1. In3N2Sb (P31m), +2% uniaxial deformation along [0001]: HSE06 near-Fermi-level density of states (DOS, window half-width ≈ 0.4 eV) 0.161 states/eV per atom
2. ordered LaZnAl0.75In0.25 (Pm): HSE06 near-Fermi-level density of states (DOS, window half-width ≈ 0.4 eV) 0.442 states/eV per atom